Computed values

compound	symmetry	case	method	remark	result	experimental value
Cs4AuHCl2	P2/m	O substituting for Cl (site 1 of 2), 1 in 8	DFT (LDA)	-	calculated widest gap near the Fermi level 2.124 eV; calculated gap between filled and empty levels 0.000 eV	-
CsRb2Ag3As2	R-3m	neutral Rb_Cs, 32-atom cell	r2SCAN0	-	calculated widest gap near the Fermi level 2.727 eV; calculated gap between filled and empty levels 2.727 eV	-
ScGa3Al3N7	R3m	Zn_Ga (site 2 of 3), 16.7% Zn	DFT-r2SCAN	doubtful: the moment doesn't fit the electron count, so bands are partly filled on this k-mesh	calculated widest gap near the Fermi level 0.997 eV; calculated gap between filled and empty levels 0.000 eV	-
SrCaNI	P6_3mc	neutral Vac_I, 32-atom cell	PBEsol+D3(BJ)	doubtful: the moment doesn't fit the electron count, so bands are partly filled on this k-mesh	calculated widest gap near the Fermi level 0.957 eV; calculated gap between filled and empty levels 0.000 eV	-
Mg2ZnTe3	Cc	I_Te (site 2 of 3), 4.17% I	DFT-HSE06	-	calculated widest gap near the Fermi level 2.713 eV; calculated gap between filled and empty levels 0.000 eV	-
In2Si2O7	C2/m	Co substituting for In, 1 in 6	DFT-HSE06	-	calculated widest gap near the Fermi level 3.014 eV; calculated gap between filled and empty levels 3.014 eV; net spin moment of the cell 4 μB; largest spin moment on one atom 3.236 μB	-
CaHOAt	C2/m	-	DFT-r2SCAN	-	calculated widest gap near the Fermi level 3.180 eV; calculated gap between filled and empty levels 3.180 eV	-
In2Se5	I4/m	neutral Se vacancy (4-fold site), 28-atom cell	DFT-HSE06	-	calculated widest gap near the Fermi level 1.353 eV; calculated gap between filled and empty levels 0.000 eV; net spin moment of the cell 1.999 μB; largest spin moment on one atom 0.290 μB	-
Bi3SbS3Te3	Cm	neutral Cu_i, 30-atom cell	HSE06+D3(BJ)	doubtful	calculated widest gap near the Fermi level 0.867 eV; net spin moment of the cell 0.000 μB; largest spin moment on one atom 0.000 μB	-
sinoite (Si2N2O)	-	Na_Si, 1 in 12	DFT-HSE06	-	calculated widest gap near the Fermi level 3.790 eV; calculated gap between filled and empty levels 1.278 eV; net spin moment of the cell 3 μB; largest spin moment on one atom 0.574 μB	-
CaGeO3 perovskite	Pnma	Pt_Ca, 1 in 8	DSH	-	calculated widest gap near the Fermi level 3.443 eV; calculated gap between filled and empty levels 3.443 eV	-
Sr2CaWN4	Pmn2_1	neutral Vac_N (site 1 of 3), 32-atom cell	r2SCAN+rVV10	-	calculated widest gap near the Fermi level 1.363 eV; calculated gap between filled and empty levels 0.622 eV	-
BaAl2S4	P4/nbm	neutral Vac_Al (site 1 of 2), 28-atom cell	PBE0-1/3	doubtful	calculated widest gap near the Fermi level 2.145 eV	undoped BaAl2S4 (cubic, Pa-3): band gap = 4.1 eV
Pb7S3Se4	Cm	P_S (site 2 of 3), 1 in 9	DFT-HSE06	-	calculated widest gap near the Fermi level 0.636 eV; calculated gap between filled and empty levels 0.000 eV	-
chalcopyrite AgInTe2	-	Au_Ag, 1 in 8	sX-LDA	-	calculated widest gap near the Fermi level 0.631 eV; calculated gap between filled and empty levels 0.631 eV	undoped AgInTe2 (chalcopyrite, I-42d): band gap = 0.96 eV
Na3Sr2CaSb2Bi	Amm2	neutral Sr_Ca, 36-atom cell	GW (G0W0@r2SCAN)	-	calculated widest gap near the Fermi level 1.481 eV; calculated gap between filled and empty levels 1.481 eV	-